{"compound": "CpPtMe3/(CH3)3CNH2 thermal ALD of Pt on Pt(111)", "system": "doses: 10 Pa for 2 s then 100 Pa for 10 s, with 5 s purges", "method": "a mean-field microkinetic model on RPBE//rev-vdW-DF2 (worse than guessing on published processes)", "remark": "this model missed its lab check; the precursor already loosens a ligand as it lands; the model has no sink for the precursor's carbon, so any that stays limits growth; no growth of Pt; that may be false, as this functional puts deposition too far uphill", "net growth per cycle (GPC) of Pt at 100 °C [atoms/nm²]": 0.00, "net growth per cycle (GPC) of Pt at 200 °C [atoms/nm²]": 0.00, "net growth per cycle (GPC) of Pt at 300 °C [atoms/nm²]": 0.00, "net growth per cycle (GPC) of Pt at 400 °C [atoms/nm²]": 0.00}
{"compound": "Ge(100)-(2×1), with one H on each dimer atom", "system": "reaction Ge-H* + TiCl4 → Ge-Cl* + TiHCl3 (ligand's swap with surface hydrogen), 1.28 nm² cell", "method": "rev-vdW-DF2//r2SCAN+rVV10", "remark": "not checked against measurements", "activation energy from the adsorbed state [eV]": 1.01, "relative energy of the transition state (zero = separated reactants) [eV]": 0.66, "reverse reaction barrier relative to the adsorbed product state [eV]": 0.05, "overall activation energy, largest rise from any state to a later one, with desorption included [eV]": 1.45}
{"compound": "atomic N adsorbed on GaN(0001), with three Cl for every four top Ga atoms", "system": "coverage 0.95 per nm², reacted: NCl (with Cl from the surface, on Ga)", "method": "r2SCAN+rVV10", "remark": "not checked against measurements; the slab has an unscreened polarization field; other products may be lower", "adsorption energy of the reacted state relative to the gas-phase molecule (negative if exothermic) [eV]": -1.76}
{"compound": "unpassivated InP(110) surface", "system": "etch step *InCl2 + Cl2(g) → *InCl2-Cl + Cl (on 1 P), where Cl is shared with In (Cl2 splitting its Cl-Cl bond; once the site has reacted with 2 Cl2), simulation cell with a 1.47 nm² cross-section parallel to the surface", "method": "HSE06-D3(BJ)//r2SCAN+rVV10", "remark": "not checked against measurements; a barrierless path may exist; a higher saddle may lie on the way; a lower path may exist; the reference surface relaxed to a lower form; the saddle covers only a later part of the step", "activation barrier from the start of the path [eV]": 0.98, "apparent activation barrier relative to the separated reactants [eV]": -2.56}
{"compound": "amorphous In-Ga oxide (In:Ga = 1:5)", "system": "Ga atom (bonded to 4 O; 3.07 Å from the defect) at an O vacancy (charge +2; the missing O was bonded to 3 Ga; nearest metals Ga at 2.2 Å, Ga at 2.6 Å, Ga at 2.9 Å, Ga at 3.1 Å and Ga at 3.1 Å)", "method": "r2SCAN", "remark": "such values missed their lab check; a learned potential made the glass", "⁷¹Ga quadrupole coupling constant (C_Q) [MHz]": -18.0, "asymmetry parameter η of the electric field gradient tensor": 0.30}
{"compound": "surface reaction CCCHCHCO_ads → CCHCHCC_ads + O_ads on single-crystal Ir(100)", "method": "optB88-vdW//rev-vdW-DF2", "remark": "not checked against measurements", "reaction energy relative to isolated adsorbed species, without coadsorbate interactions [eV]": 0.25}
{"compound": "atomic I adsorbed on Al/Ni-terminated NiAl(110) precovered with 7.5 I per nm²", "system": "0.94 nm² cell", "method": "rev-vdW-DF2", "remark": "the layer rearranges into a higher form than its reference, and a lower one may exist", "shortest I–Ni bond length between adsorbate and surface [angstrom]": 2.60, "shortest I–Al bond length between adsorbate and surface [angstrom]": 2.86}
{"compound": "ordered Ga0.875Al0.125As", "space_group": "F-43m", "system": "iridium substituting for gallium (IrGa), ordered-alloy cell, site 4a, As coordination number 4, mean interatomic distance to these As atoms 2.46 Å", "method": "DD-RSH-CAM", "remark": "a charge may not be stable", "maximum stable charge state, q_max [e]": 2, "lowest stable charge state q [e]": -2}
{"compound": "oxygen-vacancy–fluorine complex near the interface of an amorphous La2O3 film on amorphous SiO2", "system": "within non-crystalline La2O3, 1.8 Å from interface no. 1", "method": "TASK", "remark": "one site in one model; a metastable level in HSE06; the glass itself may hold the carrier; includes a wider rearrangement of the stack; the same calculation in HSE06 missed its lab check", "defect level (+2/+1) above EV of a-La2O3 [eV]": 0.41}
{"compound": "a free-standing (101) film of 6 cation layers cut from anatase (I41/amd) TiO2", "system": "2×1 cell, bare, doped with 1 Hf for Ti per 39 Å² cell, dopants in the second cation layer", "method": "one-shot HSE06 on r2SCAN+rVV10 orbitals and geometries", "remark": "not checked against measurements; the k-mesh can miss a band edge", "ionization energy (IE) on the side nearer the dopant atoms [eV]": 8.47, "E_vac − E_VBM at the far surface [eV]": 8.38}
{"compound": "alpha-alumina", "space_group": "R-3c", "system": "tantalum substituting for aluminum (TaAl), charge +1, spin 1/2, about C1 symmetry, nucleus: Al with 6 O at 1.84 to 1.99 Å, 3.54 Å from the atom with the most spin", "method": "HSE06", "²⁷Al quadrupolar coupling constant [MHz]": -3.47, "ηQ": 0.75, "spin density integrated over the atom's Voronoi cell [electrons]": 0.006, "integrated s spin density inside the atomic PAW sphere [electrons]": 0.003, "integrated p spin density inside the atomic PAW sphere [electrons]": 0.003, "d-orbital spin population in the atom's PAW sphere [electrons]": 0.001}
{"compound": "indium gallium oxide (amorphous, 1 In per 1 Ga)", "system": "In atom (bonded to 5 O at 2.06 to 2.19 Å), quenched structure 5, no defects", "method": "HSE06 on r2SCAN geometries", "remark": "such values missed their lab check, which had only other elements; a learned potential made the glass; the sign means little, as η is near 1", "¹¹⁵In nuclear quadrupole coupling constant (C_Q) [MHz]": -96}